Calculated properties

1. Sr5YO6 (space group C2/m): DFT (r2SCAN) magnetic moment per atom 0.00 Bohr magnetons per atom
2. MnRa₂S₃ (space group #62): r2SCAN+rVV10 magnetic moment per atom 0.00 Bohr magnetons per atom
3. Sr3Ta2O8 (space group R-3m): DFT (r2SCAN) magnetic moment per atom 0.00 Bohr magnetons per atom
4. TaLaBa₂O₆ (space group #12): hybrid DFT (HSE06) magnetic moment per atom 0.00 Bohr magnetons per atom
5. SnZnCu₂Te₂Se₂ (space group #5): hybrid DFT (HSE06) magnetic moment per atom 0.00 Bohr magnetons per atom
6. La₄P₃Se (space group #65): r2SCAN+rVV10 magnetic moment per atom 0.00 Bohr magnetons per atom
7. SnBeCu₂Te₄ (space group #82): HSE06+D3 magnetic moment per atom 0.00 Bohr magnetons per atom
8. ilmenite SnCdO₃: rev-vdW-DF2 magnetic moment per atom 0.00 Bohr magnetons per atom
9. SnNiTh (space group #216): r2SCAN+rVV10 magnetic moment per atom 0.00 Bohr magnetons per atom
10. Al₉Fe₃Ca (space group #12): DFT (r2SCAN) magnetic moment per atom 0.39 Bohr magnetons per atom
11. TiCu₄Se₄ (space group #215): DFT (r2SCAN) magnetic moment per atom 0.00 Bohr magnetons per atom
12. Be₂Co₃Lu (space group #191): DFT-PBEsol magnetic moment per atom 0.33 Bohr magnetons per atom
13. Mn₂TlS₄ (space group #10): r2SCAN+U magnetic moment per atom 1.00 Bohr magnetons per atom
14. stannite SnHgCu₂Te₄: DFT-PBEsol magnetic moment per atom 0.00 Bohr magnetons per atom
15. Sc₄C₅ (space group #55): DFT (r2SCAN) magnetic moment per atom 0.00 Bohr magnetons per atom
16. double perovskite TaLa₂NaO₆: DFT (r2SCAN) magnetic moment per atom 0.00 Bohr magnetons per atom
17. AlNdTeO₆ (space group #163): DFT (r2SCAN) (remark: 4f moments left out) magnetic moment per atom 0.00 Bohr magnetons per atom
18. ZnIn2SnO6 (space group Ibca): hybrid DFT (HSE06) magnetic moment per atom 0.00 Bohr magnetons per atom
19. Pt₆FeTa (space group #123): DFT (r2SCAN) magnetic moment per atom 0.52 Bohr magnetons per atom
20. Bi₃HgLi₄ (space group #123): r2SCAN+rVV10 magnetic moment per atom 0.00 Bohr magnetons per atom
21. Sc3GaS (space group Pnma): DFT (r2SCAN) (remark: the magnetic order is undecided) magnetic moment per atom 0.00 Bohr magnetons per atom
22. Ag₂SrGeTe₄ (space group #23): DFT (r2SCAN) magnetic moment per atom 0.00 Bohr magnetons per atom
23. Ta₂Sr₃O₇ (space group #139): DFT (r2SCAN) magnetic moment per atom 0.00 Bohr magnetons per atom
24. NaSbP₂S₆ (space group #4): r2SCAN+rVV10 magnetic moment per atom 0.00 Bohr magnetons per atom